{"compound": "monoclinic ordered Ge0.75Si0.25", "space_group": "C2/m, No. 12", "method": "r2SCAN", "volume [A^3/atom]": 22.0}
{"compound": "tetragonal Mn2NiGe", "space_group": "P4/mmm, No. 123", "method": "PBEsol", "uniaxial magnetocrystalline anisotropy constant Ku (positive for easy axis) [MJ/m³]": 2.130, "orbital part of the moment on the most strongly magnetic element [μB]": 0.016, "Poisson's ratio (Voigt–Reuss–Hill average)": 0.279, "speed of sound (longitudinal, polycrystalline) [km/s]": 5.832, "aggregate shear-wave velocity VS [km/s]": 3.228, "ΘD (elastic) [K]": 471.4}
{"compound": "rhombohedral Ta3Sb2", "space_group": "R-3m, No. 166", "system": "at the lattice parameters of V3Sb2", "method": "PBEsol", "mean density of states in a window of roughly ±0.2 eV centred on EF [states/eV per atom]": 0.640}
{"compound": "monoclinic BaSrCuAsO", "space_group": "Pm, No. 6", "system": "Pm chemical order, 64% hetero-pairs", "method": "HSE06", "remark": "doubtful: a label or description may not fit the structure that was computed", "theoretical electronic band gap [eV]": 1.31}
{"compound": "chalcopyrite copper aluminum diselenide", "method": "AM05", "formation energy from the elements [eV per atom]": -0.53}
{"compound": "orthorhombic ordered Ba0.75Ca0.25O", "space_group": "Cmmm, No. 65", "method": "rigid-ion Morse (force field)", "volume [A^3/atom]": 18.8}
{"compound": "monoclinic La5Nb2O12", "space_group": "C2/m, No. 12", "system": "+0.75% axial strain in the [100] direction", "method": "r2SCAN", "lattice parameter along the a axis [Å]": 13.07, "lattice parameter b [Å]": 6.080, "lattice constant c [Å]": 7.825, "D_calc [g cm⁻³]": 6.006, "mean nearest-neighbour (NN) spacing [Å]": 2.205, "shortest La–X distance (X in the first shell) [Å]": 2.418}
{"compound": "SnGeP4Te8", "space_group": "C2/m", "system": "on the lattice of SnGeAs4Te8", "method": "HSE06", "remark": "doubtful: a control may not isolate what it is meant to, or may not be quite as described", "theoretical Eg (direct) [eV]": 0.384}
{"compound": "cubic Fe6PtNi", "space_group": "Fm-3m, No. 225", "method": "EAM (force field)", "remark": "without LO-TO splitting", "highest-frequency Γ mode without LO–TO splitting [cm^-1]": 280}
{"compound": "monoclinic AuAs3O8", "space_group": "C2/m, No. 12", "method": "MACE-MPA-0 (machine-learned potential)", "formation energy from the elements [eV per atom]": -1.04}
{"compound": "tetragonal NbSn", "space_group": "I4/mmm, No. 139", "system": "+1.6% axial strain in the [001] direction", "method": "OFR2", "mean density of states in a window of roughly ±0.2 eV centred on EF [states/eV per atom]": 0.747, "Fermi velocity averaged over the Fermi surface [10⁵ m/s]": 3.485}
{"compound": "monoclinic ordered Hf0.5Zr0.25Ti0.25Se2", "space_group": "P2, No. 3", "method": "optB88-vdW", "theoretical Eg (direct) [eV]": 0.323}
{"compound": "BeMg3S4", "space_group": "I-42m", "method": "PBEsol", "electron effective mass [mₑ]": 0.44}
{"compound": "triclinic C8H20Cu2I2N4S4", "space_group": "P-1, No. 2", "system": "at p = 2 GPa", "method": "rVV10", "theoretical electronic band gap [eV]": 1.93}
{"compound": "tetragonal Sn2TeO5", "space_group": "P-421c, No. 114", "method": "HISS", "theoretical electronic band gap [eV]": 2.40}
{"compound": "rhombohedral Y5Ti3N8", "space_group": "R-3m, No. 166", "system": "-0.8% axial strain in the [1-100] direction", "method": "r2SCAN", "volume [A^3/atom]": 12.4}
{"compound": "L12 VRh3", "system": "-0.8% biaxial strain parallel to (001)", "method": "r2SCAN", "remark": "doubtful: the average over energy may be far from the value at the Fermi level itself, and can even change the other way", "mean density of states in a window of roughly ±0.2 eV centred on EF [states/eV per atom]": 0.552}
{"compound": "monoclinic CoNb2O6 (cobalt niobate)", "space_group": "C2/m, No. 12", "method": "PBEsol", "net spin moment [μB/atom]": 0.33}
{"compound": "orthorhombic La4PtO8", "space_group": "Cmmm, No. 65", "method": "r2SCAN+D3(BJ)-ATM", "volume [A^3/atom]": 14.4}
{"compound": "Fe4PtNi", "space_group": "P6/mmm", "method": "PBEsol", "net spin moment [μB/atom]": 1.38}
{"compound": "orthorhombic YGeNO2", "space_group": "I212121, No. 24", "system": "at the lattice parameters of YTiNO2", "method": "HSE06", "electron effective mass [mₑ]": 0.38}
{"compound": "rhombohedral HfZrTaS6", "space_group": "R3, No. 146", "method": "HSE06+D3(BJ)", "mean density of states in a window of roughly ±0.2 eV centred on EF [states/eV per atom]": 0.303}
{"compound": "monoclinic Au5Bi", "space_group": "P2/m, No. 10", "method": "HSE12", "remark": "doubtful: it relaxed to a cell whose proportions differ from the given one's by over 8%", "mean density of states in a window of roughly ±0.2 eV centred on EF [states/eV per atom]": 0.263}
{"compound": "tetragonal ordered Zr0.5Ti0.5FeIrGa", "space_group": "P-4m2, No. 115", "system": "P-4m2 chemical order, 100% hetero-pairs", "method": "r2SCAN", "theoretical electronic band gap [eV]": 0.19}